intermetallic Hf₂IrRh [No. 225], constrained to the Y₂IrRh lattice
functional: HSEsol+SOC
density of states within about 0.2 eV of the Fermi energy: 0.637 states/eV per atom
Fermi velocity averaged over the Fermi surface: 5.207 10⁵ m/s

intermetallic RhZnSn [No. 216]
functional: DFT (r2SCAN)
density of states within about 0.2 eV of the Fermi energy: 0.480 states/eV per atom
Fermi velocity averaged over the Fermi surface: 8.790 10⁵ m/s
direction-averaged Drude plasma frequency: 7.510 eV
ρ0λ averaged over transport directions: 8.359 10⁻¹⁶ Ω m²

iridium nickel silicide (Ir₄NiSi₂) [No. 166], biaxial ε∥ = +1.5%, (0001) plane
functional: rev-vdW-DF2
density of states within about 0.2 eV of the Fermi energy: 0.611 states/eV per atom

intermetallic Ir₃Au [No. 166], biaxial ε∥ = +2%, (0001) plane
functional: AM05
density of states within about 0.2 eV of the Fermi energy: 0.963 states/eV per atom
Fermi velocity averaged over the Fermi surface: 5.001 10⁵ m/s

intermetallic AuPt₂ [No. 164], constrained to the IrPt₂ lattice
functional: DFT (PBEsol)
density of states within about 0.2 eV of the Fermi energy: 1.165 states/eV per atom
Fermi velocity averaged over the Fermi surface: 4.238 10⁵ m/s

intermetallic TiRuGa [No. 74]
functional: optB88-vdW
density of states within about 0.2 eV of the Fermi energy: 1.105 states/eV per atom

Pd5Au2Cu [I4/mmm]
functional: HSE12
remark: doubtful
density of states within about 0.2 eV of the Fermi energy: 0.454 states/eV per atom

Zr4CO3 [P2/m], on the lattice of Zr4CN3
functional: DFT-LDA
density of states within about 0.2 eV of the Fermi energy: 0.381 states/eV per atom

intermetallic SrCd₄ [No. 139], constrained to the SrIn₄ lattice
functional: hybrid DFT (HSE06)
density of states within about 0.2 eV of the Fermi energy: 0.508 states/eV per atom

molybdenum arsenide (MoAs₂) [No. 12], applied [001]–[010] shear of +6.75%
functional: AM05
density of states within about 0.2 eV of the Fermi energy: 0.336 states/eV per atom

intermetallic CaTi₂Pt₂ [No. 139], constrained to the CaZr₂Pt₂ lattice
functional: hybrid DFT (HSE06)
density of states within about 0.2 eV of the Fermi energy: 0.467 states/eV per atom

HfSnSe₂Te₂ [No. 6]
functional: HSE06+D3(BJ)
density of states within about 0.2 eV of the Fermi energy: 0.163 states/eV per atom

Hf2Si [I4/mcm], -1% uniaxial strain along [110]
functional: AM05
density of states within about 0.2 eV of the Fermi energy: 0.417 states/eV per atom
E_strain: 1.391 meV/atom
uniaxial normal stress (compression negative): -2.469 GPa

TiWCu [I4mm]
functional: optB88-vdW
density of states within about 0.2 eV of the Fermi energy: 1.034 states/eV per atom
Fermi velocity averaged over the Fermi surface: 2.784 10⁵ m/s

copper silver tin telluride (CuAg₂SnTe₄) [No. 121]
functional: hybrid DFT (HSE06)
density of states within about 0.2 eV of the Fermi energy: 0.435 states/eV per atom

CuAgMnSiTe₄ [No. 82]
functional: DFT (PBEsol)
density of states within about 0.2 eV of the Fermi energy: 0.132 states/eV per atom
spin polarisation of the electronic states near the Fermi level: -6.26 %
maximum spin magnetic moment on a single atom: 4.199 Bohr magnetons